Calculated properties

DFT-PBE predicts that SnNi₃PbS₂ (R3̄m) (+1.2% biaxial strain in the (0001) plane) has a strain normal to the (0001) plane of -1.271 %. DFT-PBE predicts that AlGaInN₃ (P3m1) (-2.25% biaxial strain in the (0001) plane) has a strain normal to the (0001) plane of 1.038 %. DFT-PBEsol gives Mg₃P₂ (P3̄m1) (+1% biaxial strain in the (0001) plane) a strain normal to the (0001) plane of -0.645 %. DFT-PBEsol gives Ti₂SrBaO₆ (R3m) (+1% biaxial strain in the (0001) plane) a strain normal to the (0001) plane of -0.413 %. DFT-PBEsol gives CrTiC₂ (R3̄m) (+1% biaxial strain in the (0001) plane) a strain normal to the (0001) plane of -0.624 %. DFT-PBE gives ordered Ge₁.₅Si₁.₅N₄ (P6̄) (+2.4% biaxial strain in the (0001) plane) a strain normal to the (0001) plane of -0.849 %. DFT-PBEsol gives ordered Ga₀.₅Al₀.₅N (P3m1) (+1.5% biaxial strain in the (0001) plane) a strain normal to the (0001) plane of -0.774 %. PBE+D3(BJ) gives Ga5Al3Se8 (P3m1) (+1% biaxial strain in the (0001) plane) a strain normal to the (0001) plane of -0.574 %. DFT-PBEsol gives α-Ta₂C (P3̄m1) (-1.5% biaxial strain in the (0001) plane) a strain normal to the (0001) plane of 0.911 %. DFT-PBEsol gives Mg₂GeSiO₆ (R3) (-0.5% biaxial strain in the (0001) plane) a strain normal to the (0001) plane of 0.259 %. DFT-PBEsol predicts that rhombohedral FeBiO₃ (+0.75% biaxial strain in the (0001) plane) has a strain normal to the (0001) plane of -0.635 %. DFT-PBEsol predicts that anti-CdCl2-type Cs2O (R-3m) (-1.2% biaxial strain in the (0001) plane) has a strain normal to the (0001) plane of 1.417 %. DFT-PBEsol predicts that Pt3Zn3Sn2 (P-6m2) (+3% biaxial strain in the (0001) plane) has a strain normal to the (0001) plane of -2.821 %. DFT-PBEsol predicts that δ-WN (-3% biaxial strain in the (0001) plane) has a strain normal to the (0001) plane of 2.353 %. DFT-PBEsol gives ZnGaInO₄ (R3m) (+2% biaxial strain in the (0001) plane) a strain normal to the (0001) plane of -1.968 %. rev-vdW-DF2 predicts that H₂NiO₂ (P3̄m1) (-0.75% biaxial strain in the (0001) plane) has a strain normal to the (0001) plane of 0.673 %. DFT-PBEsol predicts that Cr₃VSi₄ (R3) (+0.8% biaxial strain in the (0001) plane) has a strain normal to the (0001) plane of -0.564 %. DFT-PBEsol gives Ga₄InAsSb₄ (R3m) (-2% biaxial strain in the (0001) plane) a strain normal to the (0001) plane of 1.157 %. DFT-PBE predicts that Y3InN4 (R-3m) (+2.4% biaxial strain in the (0001) plane) has a strain normal to the (0001) plane of -1.254 %. DFT-PBEsol predicts that ordered Sn₀.₂Si₀.₈C (P3m1) (+1.5% biaxial strain in the (0001) plane) has a strain normal to the (0001) plane of -0.371 %. DFT-PBE predicts that Sn₂GeSi₄ (R3m) (+1% biaxial strain in the (0001) plane) has a strain normal to the (0001) plane of -0.397 %. PBE+D3(BJ) gives Sn₂TiS₆ (P3̄m1) (-0.8% biaxial strain in the (0001) plane) a strain normal to the (0001) plane of 0.547 %. DFT-PBE predicts that SnGe₂ (P6̄m2) (-1% biaxial strain in the (0001) plane) has a strain normal to the (0001) plane of 0.311 %. DFT-PBEsol predicts that Zn₂Cd₃MgTe₆ (P3m1) (+1% biaxial strain in the (0001) plane) has a strain normal to the (0001) plane of -0.714 %. DFT-PBEsol predicts that InGa2AlO6 (R3) (-4.5% biaxial strain in the (0001) plane) has a strain normal to the (0001) plane of 3.670 %. DFT-PBEsol gives AlCu₂Ag₂ (R3m) (-0.8% biaxial strain in the (0001) plane) a strain normal to the (0001) plane of 0.659 %. DFT-PBEsol gives AlGaB₂N₄ (P3m1) (-0.75% biaxial strain in the (0001) plane) a strain normal to the (0001) plane of 0.213 %. rev-vdW-DF2 predicts that NbWTe4 (P-6m2) (-3% biaxial strain in the (0001) plane) has a strain normal to the (0001) plane of 2.162 %. DFT-PBE gives Zr2AlN (P63/mmc) (+1% biaxial strain in the (0001) plane) a strain normal to the (0001) plane of -0.703 %. rev-vdW-DF2 gives Tl₂GeCl₃I₃ (R3m) (+3% biaxial strain in the (0001) plane) a strain normal to the (0001) plane of -1.705 %. DFT-PBE predicts that Cu₄KAs₂ (R3̄m) (-1.5% biaxial strain in the (0001) plane) has a strain normal to the (0001) plane of 0.896 %. DFT-r2SCAN predicts that ZnBe₅Hg₃Cd₃S₁₂ (P31m) (-1.5% biaxial strain in the (0001) plane) has a strain normal to the (0001) plane of 0.868 %.